Simulation summary

[DFT (LDA)] Mn4SnO8 [C2/m, #12], neutral vacant O site (Va_O) (site 1 of 3), periodic cell with 26 atoms (remark: not the ground state): computed gap between filled and empty levels = 0.180 eV
[hybrid DFT (HSE06)] NaO (sodium peroxide) [P6_3/mmc, #194], (11-20) slab, 7.4 Å slab: mean distance to the nearest neighbour = 1.885 Å, distance between the film's outermost nuclei = 5.985 Å, shortest distance between two atoms = 1.500 Å